Computed values

| crystal | symmetry | system | functional | electron affinity [eV] |
|---|---|---|---|---|
| HfSe2(0 0 1) slab | P2_1/c | 13.2-Å-thick slab | RPBE | 4.2 |